{"compound": "3-layer stack of InSe in AbbA BaaB AbbA stacking", "system": "anion positions in capital letters, lowest atomic plane first", "method": "DFT (LDA)", "remark": "not checked against measurements; the LDA lacks long-range dispersion", "interlayer binding energy per interface [meV Å⁻²]": 9.85}
{"compound": "monoclinic (P21/c) ZrO2 with Nd on 6.25% of the cation sites and compensating vacancies on 1.56% of the O sites", "system": "clamped to the polar phase's (111) plane at 0% biaxial strain, in its own lowest orientation, one quasi-random Zr30Nd2O63 cell", "method": "r²SCAN+rVV10", "mean BEC of Nd [e]": 4.18, "mean BEC of Zr [e]": 5.30, "mean BEC of O [e]": -2.66}
{"compound": "polycrystalline aluminum line, fcc, with a 1 nm non-conducting liner", "system": "trench twice as deep as wide, 295 K, diffuse walls, no grain boundaries", "method": "LAK + a Boltzmann-Landauer line model", "remark": "not checked against measurements; some of the line model's inputs missed their lab checks", "interconnect line resistance per unit length, trench width 12 nm [Ω/μm]": 259}
{"compound": "H/GaN(0001) (adsorbed H outside the reacting site, 1 In atom in the nearest like top-layer site not bonded to it)", "system": "reaction NH2* + H* → NH3(g) (recombinative desorption) at two neighbouring top atoms (Ga-NH2 and Ga-H), θ_H = 0.75 ML, cell area 1.05 nm²", "method": "r²SCAN+rVV10", "remark": "not checked against measurements", "reaction energy to the separated products [eV]": 2.56, "ΔE_r to the adsorbed product state, prior to desorption [eV]": 0.92, "desorption energy of the gaseous product [eV]": 1.64}
{"compound": "R3m-phase InGaZnO4 doped on the Ga site at Zr/(Zr + Ga) = 11.1 at.% (1.4×10²¹ Zr atoms/cm³)", "system": "charge-neutral periodic doped supercell, Ga and Zn in different crystal layers, at the pristine r2SCAN lattice parameters", "method": "DFT-r2SCAN", "remark": "not checked against measurements", "average linear lattice strain if the cell were allowed to relax [%]": 0.637, "relative change in lattice parameter c on relaxing the cell [%]": 0.597, "strain normal to the c axis if the cell were allowed to relax [%]": 0.657, "(Δa/a)/N_dopant [Å³]": 4.67, "computed energy gap change attributable purely to doping-induced lattice strain [eV]": -0.073}
{"compound": "the reaction SiH2F* → SiHF* + H* on Si/Ti-terminated Ti5Si3(0001)", "method": "r²SCAN+rVV10//rev-vdW-DF2", "remark": "the same calculation in rev-vdW-DF2 missed its lab check; run without spin, with rev-vdW-DF2's change with spin added; the program warned about an electronic state", "E_a from the adsorbed reactant [eV]": 0.63}
{"compound": "Nb2P", "space_group": "Pmma, no. 51", "method": "r²SCAN+rVV10//rev-vdW-DF2", "remark": "not checked against measurements", "heat of formation (from solid Nb and black phosphorus) [eV atom⁻¹]": -0.95}
{"compound": "a-In-Zn-O (In:Zn = 1:3) containing an O_i defect", "system": "at a site where it rests at charge 0 as a peroxide ion, with O bonded to Zn at 2.08 Å, In at 2.27 Å, and O bonded to Zn at 2.02 Å, Zn at 2.02 Å, Zn at 2.05 Å", "method": "DFT-r2SCAN", "remark": "a learned potential made the glass; not checked against measurements, and a related check on crystals missed; the RPA puts such levels lower in energy; one site in one model; includes a lasting rearrangement of the glass", "transition level ε(2−/0) measured down from the CBM [eV]": 0.44}
{"compound": "InMe3 adsorbed on bare monoclinic HfO2(-111)", "system": "coverage 0.76 per nm², intact", "method": "RPA+rSE@PBEsol//r²SCAN+rVV10", "remark": "not checked against measurements", "adsorption energy E_ads (negative = exothermic) [eV]": -1.53}
{"compound": "gas-phase reaction AlH2(OtBu) → AlH2 + OtBu", "method": "a collision-limit estimate on ωB97M(2)//PBE0-D3(BJ)", "remark": "not checked against measurements", "log10 of the upper-bound first-order rate constant (s⁻¹) in the high-pressure limit at 200 °C": -35.9, "log10 of the upper-bound first-order rate constant (s⁻¹) in the high-pressure limit at 300 °C": -26.4, "log10 of the upper-bound first-order rate constant (s⁻¹) in the high-pressure limit at 400 °C": -19.7}
{"compound": "surface reaction NH3_ads + O_ads → NH2_ads + OH_ads on Si-terminated TaSi2(10-12)", "method": "harmonic transition-state theory on optB88-vdW//rev-vdW-DF2", "remark": "the same calculation in rev-vdW-DF2 missed its lab check on barriers; the barrier may be too low, as DFT didn't follow the whole path", "base-10 logarithm of the per-site reverse rate constant in s⁻¹ at 300 °C and unit coverages": 7.1}
{"compound": "β-Si3N4", "space_group": "P63/m", "system": "Ge on Si's site next to a vacancy of N, charge -2, spin 1/2, on the N site with 3 Si at a mean 1.74 Å, about Cs symmetry, nucleus: Si with 4 N at 1.72 to 1.75 Å, 5.16 Å from the atom with the most spin, mean of 2 alike", "method": "PBEsol on HSE06 geometries", "net spin within the atom's Voronoi cell [electrons]": 0.008}